Calculated properties

GGA-PBEsol gives a neutral tantalum-on-niobium antisite in Ta$_3$Nb in Fm-3m, cubic (32-site supercell) a DOS within ~0.4 eV of E$_F$ of 1.283 states/eV per atom.
WC gives CuO in P42/mmc (remark: doubtful: the average over energy may be far from the value at the Fermi level itself, and can even change the other way) a DOS within ~0.4 eV of E$_F$ of 0.581 states/eV per atom.
optB88-vdW gives the neutral molybdenum vacancy (site 2 of 2) in molybdenum mononitride in P6$_3$/mmc, hexagonal (32-site supercell) a DOS within ~0.4 eV of E$_F$ of 0.415 states/eV per atom.
revPBE gives cubic potassium hexafluorochromate(IV) (remark: doubtful) a DOS within ~0.4 eV of E$_F$ of 0.423 states/eV per atom and a spin polarization near the Fermi level of 100 %.
GGA-PBEsol predicts that the neutral scandium vacancy in ScCo$_6$InN$_2$ in P4/mmm, tetragonal (40-site supercell) has a DOS within ~0.4 eV of E$_F$ of 0.838 states/eV per atom, a spin polarization near the Fermi level of -25.70 %, a total spin magnetic moment of the cell of 21.05 μ_B and a maximum site-projected spin moment of 0.972 μ_B.
WC gives gallium at the silicon position (site 2 of 6) in Si$_6$C$_5$Ge in Cm, monoclinic (doped with 8.33% gallium) a DOS within ~0.4 eV of E$_F$ of 0.058 states/eV per atom.
GGA-PBE gives the neutral germanium vacancy (site 2 of 2) in Si$_3$CGe$_2$ in P3m1, trigonal (24-site supercell) a DOS within ~0.4 eV of E$_F$ of 0.243 states/eV per atom.
r²SCAN predicts that TaNbCN in P3m1, trigonal has a DOS within ~0.4 eV of E$_F$ of 0.492 states/eV per atom.
PBE+D3(BJ) gives iodine at the selenium position in Li$_2$Mg$_3$As$_2$Se in P4/mmm, tetragonal (1 out of 4) a DOS within ~0.4 eV of E$_F$ of 0.164 states/eV per atom.
GGA-PBEsol gives Ga$_3$Al$_2$AsSb$_4$ in Cm, monoclinic (remark: doubtful) a DOS within ~0.4 eV of E$_F$ of 0.033 states/eV per atom.
LDA predicts that a neutral sulfur-on-tungsten antisite (site 1 of 3) in NbW$_3$S$_4$Se$_4$ in Pm, monoclinic (24-site supercell) has a DOS within ~0.4 eV of E$_F$ of 0.388 states/eV per atom.
r²SCAN gives TaMoC$_2$ in P-6m2, hexagonal a DOS within ~0.4 eV of E$_F$ of 0.507 states/eV per atom.
optB88-vdW gives gallium at the thallium position in TlPb in R-3m, rhombohedral (doped with 6.25% gallium) a DOS within ~0.4 eV of E$_F$ of 0.433 states/eV per atom.
WC gives Ta$_2$TiGe$_2$Si$_4$ in C222, orthorhombic a DOS within ~0.4 eV of E$_F$ of 0.287 states/eV per atom.
LDA predicts that the neutral tungsten vacancy (next to 8 W) in Nb$_2$W$_3$ in I4/mmm, tetragonal (25-site supercell) has a DOS within ~0.4 eV of E$_F$ of 0.766 states/eV per atom.
r²SCAN gives Pt substituting for Ni (next to 8 Ni and 4 Si) in Ni6GaSi in P4/mmm (16.7% Pt) (remark: doubtful) a DOS within ~0.4 eV of E$_F$ of 0.525 states/eV per atom and a spin polarization near the Fermi level of -43.85 %.
GGA-PBEsol gives Li$_{15}$Si$_4$ in I-43d, cubic (remark: doubtful) a DOS within ~0.4 eV of E$_F$ of 0.246 states/eV per atom.
rev-vdW-DF2 predicts that germanium at the silicon position (site 3 of 4) in LaPtInSi$_2$ in Pmm2, orthorhombic (doped with 12.5% germanium) has a DOS within ~0.4 eV of E$_F$ of 0.337 states/eV per atom.
WC predicts that a neutral silicon-on-nickel antisite in CoNiSi$_4$ in R-3m, rhombohedral (24-site supercell) has a DOS within ~0.4 eV of E$_F$ of 0.265 states/eV per atom.
rVV10 predicts that the neutral antimony vacancy (8-fold site) in AgTa$_2$Sb$_3$ in P-4m2, tetragonal (24-site supercell) has a DOS within ~0.4 eV of E$_F$ of 0.654 states/eV per atom.
r²SCAN predicts that cadmium at the aluminum position in AlCu in R-3m, rhombohedral (1 out of 16) has a DOS within ~0.4 eV of E$_F$ of 0.288 states/eV per atom.
GGA-PBEsol predicts that the neutral niobium vacancy (site 4 of 4) in TaNb$_5$C$_6$ in P-6, hexagonal (36-site supercell) has a DOS within ~0.4 eV of E$_F$ of 0.345 states/eV per atom.
GGA-PBEsol predicts that chlorine at the selenium position in TiSnSe in P3m1, trigonal (1 out of 9) has a DOS within ~0.4 eV of E$_F$ of 0.639 states/eV per atom.
r²SCAN+D3(BJ) gives a neutral S-on-Mo antisite (site 1 of 2) in WMo2ReS8 in Pmm2 (24-atom cell) (remark: doubtful: the average over energy may be far from the value at the Fermi level itself, and can even change the other way) a DOS within ~0.4 eV of E$_F$ of 0.134 states/eV per atom.